Computed values

compound	symmetry	case	method	remark	result
MgPdTe	F-43m	-	rVV10	-	softest optical mode frequency at q = 0 (negative if unstable) 100.9 cm^-1
Ba10CaLa	I4/mmm	+1% biaxial strain in the (100) plane	DFT-r2SCAN	-	volume per atom 61 Å³ per atom
RbAsCl3F	P1	-	SCAN0	-	calculated band gap Eg 5.6 eV
HfZrSn2S8	C2/m	-	r2SCAN+D3(BJ)-ATM+SOC	-	calculated Eg^dir 0.696 eV
LuAlWO6	P312	on the lattice of LaAlWO6	DFT-PBEsol	without LO-TO splitting	highest optical phonon frequency at Γ 753 cm^-1
B4PAsSb2	R3m	+1% uniaxial strain along [11-20], other dimensions held	PET-OMAD-S+D3(BJ) (machine-learned potential)	-	softest optical mode frequency at q = 0 (negative if unstable) 75.25 cm^-1
TiIr2	Cmmm	-	DFT-PBEsol	-	softest optical mode frequency at q = 0 (negative if unstable) 92.85 cm^-1
Cu4Ag4Ge	I4/mmm	-	DFT-HSE06	-	density of electronic states g(E) within roughly 0.4 eV on either side of the Fermi level 0.224 states/eV per atom; E_mix (ref. Cu8Ge and Ag8Ge, both I4/mmm) 88.81 meV per atom
ScMoFe4	F-43m	-	PET-OMat-S (machine-learned potential)	-	softest optical mode frequency at q = 0 (negative if unstable) 92.93 cm^-1
Zn5SnSi	P4/mmm	-	vdW-DF	-	density of electronic states g(E) within roughly 0.2 eV on either side of the Fermi level 0.340 states/eV per atom
MgMoIr2	P4/mmm	-	TM	-	density of electronic states g(E) within roughly 0.2 eV on either side of the Fermi level 0.575 states/eV per atom; ⟨vF⟩ 5.834 10⁵ m/s
ZnAlSiN3	P21	-	GW (G₀W₀@HSE06)	-	calculated band gap Eg 5.6 eV
Zr4Mo	I4/m	on the lattice of Ti4Mo	mBEEF	-	calculated band gap Eg 0.0 eV
AlB3P2As2	P3m1	-1% biaxial strain in the (0001) plane	DFT-r2SCAN	-	softest optical mode frequency at q = 0 (negative if unstable) 73.89 cm^-1
Hf2Pt2ZnHg	P-1	-	DFT-HSE06	doubtful: the cell and its end members may not have kept one structure	E_mix (ref. HfPtZn and HfPtHg, both Cmcm) -18.06 meV per atom
HfYB4	Pmmm	-	DFT-r2SCAN	-	density of electronic states g(E) within roughly 0.2 eV on either side of the Fermi level 0.188 states/eV per atom; polarization-averaged intraband plasma energy 4.918 eV; ⟨ρλ⟩ (orientational average) 15.20 10⁻¹⁶ Ω m²